Compound	Case	Theory	Remark	Calculated change in E_g due only to the lattice strain from the dopants [eV]
diamond-structure Si (Fd-3m) in which Mn replaces 0.781% of the atoms (N_Mn = 3.9×10²⁰ cm⁻³)	periodic dopants in charge state q = 0, undoped lattice parameters from r2SCAN	r²SCAN	not checked against measurements	0.002